| Formula | System | Method | Result |
|---|---|---|---|
| monocation [Fe(CH<sub>3</sub>N<sub>5</sub>)(OH)<sub>2</sub>(H<sub>2</sub>O)<sub>3</sub>]⁺ in water solution | distorted octahedral, sextet, ligand bound by 1 ring N, protonated at ring N; ligand, in any protonation state: 5-aminotetrazolate | ωB97M-V/SMD//B3LYP-D4 with no outer waters | partial charge on Fe from IAO population analysis 1.85 e; intrinsic atomic orbital charge on the 5-aminotetrazolate ligand 0.14 e; mean q<sub>IAO</sub> per OH ligand -0.62 e; mean IAO partial charge on the H₂O ligands 0.08 e; charge of the most positive hydrogen atom in the intrinsic atomic orbital basis 0.438 e; N<sub>α</sub> − N<sub>β</sub> on Fe 4.26 |
| [Fe(OH)<sub>3</sub>(H<sub>2</sub>O)]⁻ in aqueous solution | distorted tetrahedral, quintet | ωB97M-V/SMD//B3LYP-D4 with no outer waters | partial charge on Fe from IAO population analysis 1.34 e; mean q<sub>IAO</sub> per OH ligand -0.80 e; aqua ligand charge (IAO) 0.06 e; charge of the most positive hydrogen atom in the intrinsic atomic orbital basis 0.428 e; N<sub>α</sub> − N<sub>β</sub> on Fe 3.72 |
| aqueous [Fe(C2H3O2)(H2O)5]⁺ | octahedral, quintet, ligand bound by 1 carboxyl O; ligand, in any protonation state: acetate | ωB97M-V/SMD//B3LYP-D4 with no outer waters | partial charge on Fe from IAO population analysis 1.43 e; intrinsic atomic orbital charge on the acetate ligand -0.74 e; mean IAO partial charge on the H₂O ligands 0.06 e; charge of the most positive hydrogen atom in the intrinsic atomic orbital basis 0.433 e; N<sub>α</sub> − N<sub>β</sub> on Fe 3.79 |
| [FeF<sub>3</sub>(H<sub>2</sub>O)<sub>2</sub>]⁻ in aqueous solution | trigonal bipyramidal, quintet | ωB97M-V/SMD//B3LYP-D4 with no outer waters | partial charge on Fe from IAO population analysis 1.43 e; mean IAO partial charge on the F ligands -0.85 e; mean IAO partial charge on the H₂O ligands 0.06 e; charge of the most positive hydrogen atom in the intrinsic atomic orbital basis 0.424 e; N<sub>α</sub> − N<sub>β</sub> on Fe 3.76 |
| monocation [Fe(C<sub>3</sub>H<sub>4</sub>N<sub>2</sub>)(OH)(H<sub>2</sub>O)<sub>4</sub>]⁺ in water solution | octahedral, quintet, ligand bound by 1 ring N, protonated at ring N; ligand, in any protonation state: imidazole | ωB97M-V/SMD//B3LYP-D4 with no outer waters | partial charge on Fe from IAO population analysis 1.39 e; intrinsic atomic orbital charge on the imidazole ligand 0.12 e; mean IAO partial charge on the H₂O ligands 0.06 e; IAO charge on the hydroxide ligand -0.75 e; charge of the most positive hydrogen atom in the intrinsic atomic orbital basis 0.432 e; N<sub>α</sub> − N<sub>β</sub> on Fe 3.76 |